First-principles data

compound & case & functional & remark & Gibbs energy change on reaction at 298 K and 1 bar [kJ mol⁻¹] & Gibbs energy change on reaction at 500 K and 1 bar [kJ mol⁻¹] & Gibbs energy change on reaction at 700 K and 1 bar [kJ mol⁻¹] \\
\hline
gas-phase reaction Fe(CO)4(thf) → Fe(CO)3(thf) + CO & thf: tetrahydrofuran & ωB97M-V//PBE0-D3(BJ) & this method missed its lab check; unsure, as CCSD(T) disagrees; a ground state's spin is unsure & 32 & -7 & -46 \\